[r2SCAN meta-GGA] La₂Ni₃IrGa₄ (P4̄m2, tetragonal), 193Ir Mössbauer spectrum: electric quadrupole splitting at the iridium nucleus = 1.77 mm/s, principal EFG component Vzz at the Ir site = 11.4 ×10²¹ V/m², ηQ(Ir) = 0.00
[r2SCAN meta-GGA] Mg8Ir2Bi3 (Cmmm), 193Ir Mössbauer spectrum: electric quadrupole splitting at the iridium nucleus = 1.24 mm/s, principal EFG component Vzz at the Ir site = 8.05 ×10²¹ V/m², ηQ(Ir) = 0.06
[r2SCAN meta-GGA] Sc₃Ir₃Ge₂B (P6̄2m, hexagonal), 193Ir Mössbauer spectrum: electric quadrupole splitting at the iridium nucleus = 2.50 mm/s, principal EFG component Vzz at the Ir site = 16.2 ×10²¹ V/m², ηQ(Ir) = 0.10
[r2SCAN meta-GGA] Ce2Ir3Cu (R-3m), 193Ir Mössbauer spectrum: electric quadrupole splitting at the iridium nucleus = 4.78 mm/s, principal EFG component Vzz at the Ir site = 28.4 ×10²¹ V/m², ηQ(Ir) = 0.75
[r2SCAN meta-GGA] Li₂ScIrO₆ (P2₁/c, monoclinic), 193Ir Mössbauer spectrum: electric quadrupole splitting at the iridium nucleus = 1.92 mm/s, principal EFG component Vzz at the Ir site = 11.0 ×10²¹ V/m², ηQ(Ir) = 0.92
[r2SCAN meta-GGA] HfRhIr₂ (P4/mmm, tetragonal), 193Ir Mössbauer spectrum: electric quadrupole splitting at the iridium nucleus = -0.82 mm/s, principal EFG component Vzz at the Ir site = -5.11 ×10²¹ V/m², ηQ(Ir) = 0.54
[r2SCAN meta-GGA] La2IrAgAl (P21/m), 193Ir Mössbauer spectrum: electric quadrupole splitting at the iridium nucleus = -5.16 mm/s, principal EFG component Vzz at the Ir site = -30.1 ×10²¹ V/m², ηQ(Ir) = 0.84
[r2SCAN meta-GGA] ScRuIrSi₂ (I4̄m2, tetragonal), 193Ir Mössbauer spectrum: electric quadrupole splitting at the iridium nucleus = 2.20 mm/s, principal EFG component Vzz at the Ir site = 14.3 ×10²¹ V/m², ηQ(Ir) = 0.00
[r2SCAN meta-GGA] MgIrAl5 (P4/mmm), 193Ir Mössbauer spectrum: electric quadrupole splitting at the iridium nucleus = 2.28 mm/s, principal EFG component Vzz at the Ir site = 14.8 ×10²¹ V/m², ηQ(Ir) = 0.00
[r2SCAN meta-GGA] BaAgIrF₆ (P312, trigonal), 193Ir Mössbauer spectrum: electric quadrupole splitting at the iridium nucleus = -0.32 mm/s, principal EFG component Vzz at the Ir site = -2.06 ×10²¹ V/m², ηQ(Ir) = 0.00
[r2SCAN meta-GGA] Sc₂RhAu (P4/mmm, tetragonal), 197Au Mössbauer spectrum: electric quadrupole splitting at the gold nucleus = 0.14 mm/s, principal EFG component Vzz at the Au site = 1.32 ×10²¹ V/m², ηQ(Au) = 0.00
[r2SCAN meta-GGA] SrAuAl4Ge2 (R-3m), 197Au Mössbauer spectrum: electric quadrupole splitting at the gold nucleus = -0.84 mm/s, principal EFG component Vzz at the Au site = -7.92 ×10²¹ V/m², ηQ(Au) = 0.00